Calculated properties

When the elementary step WOCl4* → WCl4* + O* on the Si termination of tetragonal WSi2(112) at 5.6 nm⁻² I precoverage (1.24 nm² cell) is calculated with harmonic transition-state theory on RPBE//rev-vdW-DF2 (remark: the layer has a lower arrangement that the search missed; the barrier may be too high, as the path starts above the reactants' lowest state; the surface itself rearranges; the layer rearranges into a higher form than its reference, and a lower one may exist; may include a further rebuilding of the surface; may be too fast, as any rise to the separated fragments isn't counted), the log10 of the reactive sticking probability at 300 °C, assuming no blocking by the layer is -24.8.